DFT results

Within PBEsol+SOC, A15 V3Sn (ε = -1.5% along [110], all other strain components zero) is found to have a N(E) within ~0.2 eV of EF of 1.602 states/eV per atom.
NbVW2 intermetallic (Fm-3m) was studied in PBEsol, where its N(E) within ~0.2 eV of EF equals 0.721 states/eV per atom, its average vF equals 6.351 10⁵ m/s, its shear modulus (VRH average) equals 77.42 GPa, its Young's modulus E in the Hill approximation equals 210.8 GPa, its C11 equals 399.1 GPa and its C12 equals 180.9 GPa.